Calculated properties

DFT (r2SCAN) predicts that HfTiMnIn [P4mm] has a volume dependence of the magnetic moment, ∂ln m/∂ln V of 2.14 and an incompressibility K of 92.7 GPa.
DFT (r2SCAN) gives α-Fe a volume dependence of the magnetic moment, ∂ln m/∂ln V of 0.54 and an incompressibility K of 175 GPa. Experimentally, it has a bulk modulus of 168.3 GPa (bcc).
r2SCAN+U gives MnPtTeO6 [P-31c] a volume dependence of the magnetic moment, ∂ln m/∂ln V of 0.08 and an incompressibility K of 121 GPa.
r2SCAN+U gives cubic MnCaO2 [Fd-3m] a volume dependence of the magnetic moment, ∂ln m/∂ln V of 0.08 and an incompressibility K of 135 GPa.